Computed values

[DFT (r2SCAN)] Fe6AlSb3 (P63/m, #176): formation enthalpy = 0.06 eV/atom
[DFT (PBEsol)] Sm2O3 (Ia-3, #206), (110) slab: γ_surf = 1.16 J m⁻²
[G0W0@r2SCAN (with r2SCAN's spin-orbit coupling added)] K2Cd3Te4 (P-3m1, #164): calculated lowest direct energy gap at the G0W0 level including spin–orbit interaction = 2.10 eV, calculated energy of the minimum direct gap above Eg in G₀W₀ with SO coupling = 0.00 eV
[r2SCAN+rVV10] Rb4Y2ZnHfO8 (Cmce, #64): net magnetization = 0.00 μB per atom